First-principles data

We ran HSE06//r2SCAN+rVV10 on the reaction HCl(g) → Cl(surface) + 1/2 H2(g) on Cl-terminated Si(111) (one Cl per top Si atom) with 10.4 Cl per nm² additionally adsorbed (A = 1.15 nm² per surface cell) (remark: r2SCAN+rVV10 missed its lab check on metals; a rebuilt layer, which a real surface needn't reach) and found that its mean energy of reaction for building up this coverage from zero is -0.37 eV.
When a surface Al atom (bonded to 6 Ru and 3 Al, and to Sn of the adsorbate; 0.1 Å below the adsorbate-free surface's top heavy atom; one of 2 alike) beside intact adsorbed Sn(NMe2)4 on bare RuAl(110) surface (adsorbate coverage of 1.00 per nm²) is calculated with r2SCAN ΔSCF on r2SCAN+rVV10 geometries (remark: its lab check passed, but had no case like this; partly dissociated, with a bond stretched by over 18%; its calibration, in a metal, may not carry over; at best metastable, as a reacted form is lower), the Al 2p3/2 BE (vs. EF, one-point calibration to experiment) is 71.72 eV.